First-principles data

Q: What does PBE give for LaGeGa (I-4m2) (on the lattice of LaGeSi)?
A: The mean nearest-neighbor separation is 2.748 Å and the avg. NN distance at the Ga site (3 neighbors) is 2.488 Å.

Task: estimate the PBEsol result for InGaSb2 (P3m1) (+1.8% shear strain between [1-100] and [0001]).
Answer: mean nearest-neighbor separation 2.711 Å, minimum first-shell distance around Ga 2.662 Å and maximum first-shell Ga–neighbour separation r_max 2.704 Å

Q: What does PBE give for CrMoO6 (P4/mmm) (on the lattice of WMoO6)?
A: The mean nearest-neighbor separation is 1.883 Å and the avg. NN distance at the Cr site (6 neighbors) is 1.882 Å.

Task: estimate the r2SCAN result for HfWO4 (Pc) (+2.25% shear strain between [001] and [010]).
Answer: mean nearest-neighbor separation 2.045 Å, minimum first-shell distance around W 1.977 Å and maximum first-shell W–neighbour separation r_max 2.185 Å

Task: estimate the PBE result for PtGe (Pnma) (on the lattice of NiGe).
Answer: mean nearest-neighbor separation 2.419 Å and avg. NN distance at the Pt site (10 neighbors) 2.591 Å

Q: What does PBE give for a sheet of MoReS4 (-2.4% biaxial strain in its plane)?
A: The mean nearest-neighbor separation is 2.391 Å, the thickness d from the bottommost to the topmost atom is 3.364 Å, the minimum first-shell distance around Mo is 2.407 Å and the maximum first-shell Mo–neighbour separation r_max is 2.449 Å.

Q: What does PBE+D3(BJ) give for Nb3VSe8 (P3m1) (+1.12% shear strain between [0001] and [1-100])?
A: The mean nearest-neighbor separation is 2.564 Å, the minimum first-shell distance around Se is 2.492 Å and the maximum first-shell Se–neighbour separation r_max is 2.595 Å.

Q: What does PBE give for Sn3CGe2 (I-4m2) (+2.25% biaxial strain in the (001) plane, other dimensions held)?
A: The mean nearest-neighbor separation is 2.529 Å, the minimum first-shell distance around Ge is 2.661 Å and the maximum first-shell Ge–neighbour separation r_max is 2.668 Å.

Task: estimate the PBE result for Sr3GaPO7 (P63mc) (on the lattice of Ba3GaPO7).
Answer: mean nearest-neighbor separation 1.871 Å and mean radius of the first coordination shell around the strontium site 2.640 Å

Task: estimate the PBE result for Ba2SrHf3O9 (Amm2) (on the lattice of Ba2SrTi3O9).
Answer: mean nearest-neighbor separation 2.166 Å and avg. NN distance at the Hf site (6 neighbors) 2.011 Å

Q: What does PBEsol give for a freestanding sheet of HfS2 (+4% uniaxial strain along a shortest lattice vector)?
A: The mean nearest-neighbor separation is 2.517 Å, the thickness d from the bottommost to the topmost atom is 2.835 Å, the minimum first-shell distance around Hf is 2.517 Å, the maximum first-shell Hf–neighbour separation r_max is 2.551 Å and the transverse in-plane strain ε_trans is -0.765 %.

Q: What does PBEsol give for Sc6CoTe2 (P-62m) (-1.5% uniaxial strain along [0001], other dimensions held)?
A: The mean nearest-neighbor separation is 2.798 Å, the minimum first-shell distance around Co is 2.566 Å and the maximum first-shell Co–neighbour separation r_max is 2.566 Å.

Q: What does PBE give for InAl3N4 (Pm) (on the lattice of GaAl3N4)?
A: The mean nearest-neighbor separation is 1.875 Å and the avg. NN distance at the In site (4 neighbors) is 2.075 Å.

Task: estimate the PBE result for a freestanding sheet of GeSSe (-3% biaxial strain in its plane) (remark: doubtful: the k-mesh, or the interpolation on it, may be too coarse).
Answer: mean nearest-neighbor separation 2.464 Å, thickness d from the bottommost to the topmost atom 3.001 Å and maximum first-shell Ge–neighbour separation r_max 2.552 Å

Task: estimate the PBEsol result for W2MoO9 (P-3m1) (+2.4% biaxial strain in the (11-20) plane, other dimensions held).
Answer: mean nearest-neighbor separation 1.897 Å, minimum first-shell distance around O 1.877 Å and maximum first-shell O–neighbour separation r_max 2.008 Å

Task: estimate the rev-vdW-DF2 result for ScGe2SbTe5 (P3m1) (+1.6% uniaxial strain along [1-100], other dimensions held).
Answer: mean nearest-neighbor separation 2.931 Å, minimum first-shell distance around Sb 2.974 Å and maximum first-shell Sb–neighbour separation r_max 3.277 Å